First-principles data

Calculations on Ba<sub>2</sub>MgH<sub>6</sub> (No. 225) with DFT-PBEsol yield a formation energy per atom of -0.49 eV per atom.

With DFT-PBEsol, we obtain for ScCuGe (P-62m) a formation energy per atom of -0.72 eV per atom.

Calculations on Ca<sub>3</sub>AuSn<sub>3</sub>Ge<sub>2</sub> (No. 189) with PET-OMAD-S (machine-learned potential) yield a formation energy per atom of -0.60 eV per atom.

With r²SCAN+SOC, we obtain for In<sub>2</sub>SnGeGa<sub>2</sub>Te<sub>6</sub> (No. 38) a formation energy per atom of -0.21 eV per atom.